PET-OMat-S (machine-learned potential) run on PdNiZn2 (P4/mmm) finished: elastic constant C11 = 129.9 GPa, elastic constant C12 = 154.8 GPa, elastic constant C13 = 139.2 GPa, elastic constant C33 = 155.2 GPa, elastic constant C44 = 83.85 GPa
PET-OMAD-S (machine-learned potential) run on Ga5BN4Sb2 (No. 156) finished: elastic constant C11 = 191.7 GPa, elastic constant C12 = 91.28 GPa, elastic constant C13 = 39.00 GPa, elastic constant C33 = 136.8 GPa, elastic constant C44 = -10.41 GPa